Calculated properties

Q: What does HSE06-D3(BJ)//r2SCAN+rVV10 with a ωB97M-V cluster correction give for the etch step (*O)(*Si)(*SiF)SiF + HF(g) → (*Si)(*SiF)SiF2···*OH (HF adding across the Si-O back bond; O inserted in one of its back bonds) on (2×1)-reconstructed Si(100) surface with each dimer atom capped by a single F (A_cell = 1.18 nm²) (remark: r2SCAN+rVV10 missed its lab check on barriers)?
A: The barrier height ΔE‡ above the adsorbed pre-reaction complex is 1.23 eV, the saddle-point energy relative to the separated-reactant asymptote is 0.87 eV and the back-reaction barrier is 0.50 eV.

Task: estimate the r2SCAN+rVV10 result for the etch step (*O)2Si(OH)2 + SF4(g) → (*O)2SiF(OH) + SF3(OH)(g) (SF4 replacing OH) on hydroxylated α-quartz SiO2(0001) surface with a geminal silanol density of 9.7 OH/nm² (1.44 nm² slab cell) (remark: this method missed its lab check on barriers).
Answer: barrier height measured from the adsorbed state 0.91 eV, saddle-point energy relative to the separated reactants 0.59 eV, E_TS − E_products(ads) 0.85 eV and overall activation energy with desorption included, taken as the largest climb from any state to a later one 0.91 eV